When HgZn₃Te₄ [P3m1] is calculated with r²SCAN, the E_form is -0.4 eV atom⁻¹.

We ran LDA on B2Al2NAsP2 [C2] (remark: doubtful: it includes the strain energy of another functional's geometry) and found that its E_form is -0.4 eV atom⁻¹.

We ran optPBE-vdW on La4S2TeSeH4 [C2/m] and found that its E_form is -1.6 eV atom⁻¹.

When Ta3W2 [R-3m] is calculated with HSE06, the E_form is -0.1 eV atom⁻¹.

We ran PBEsol+D3 on CaMgLaGa [F4̄3m] and found that its E_form is -0.4 eV atom⁻¹.

When CaAgPO4 [I-4] is calculated with HSE06, the E_form is -2.3 eV atom⁻¹.

When Ba3La2Y2O9 [R3] is calculated with r²SCAN, the E_form is -3.4 eV atom⁻¹.

When InAl4As4Sb [Imm2] is calculated with r²SCAN, the E_form is -0.5 eV atom⁻¹.

When Mg₂LiCuV₂O₈ [Amm2] is calculated with MS0, the E_form is -2.4 eV atom⁻¹.

We ran optB88-vdW on Sn₃S₃Se₂Te [P3m1] (remark: doubtful: it includes the strain energy of another functional's geometry) and found that its E_form is -0.4 eV atom⁻¹.

We ran PET-OMAD-S (machine-learned potential) on SrCAs2 [R-3m] and found that its E_form is 0.3 eV atom⁻¹.

When AuCuInGaSe₄ [I4̄] is calculated with optB88-vdW, the E_form is -0.4 eV atom⁻¹.

When AgRhSe2 [R-3m] is calculated with PBEsol, the E_form is -0.2 eV atom⁻¹.

When KNa₂P [Fm3̄m] is calculated with r²SCAN, the E_form is -0.4 eV atom⁻¹.

When TlMgAlI₂Br₄ [C2] is calculated with PBEsol, the E_form is -1.2 eV atom⁻¹.

We ran MACE-MPA-0 (machine-learned potential) on MgNbZn2 [Fm-3m] and found that its E_form is 0.1 eV atom⁻¹.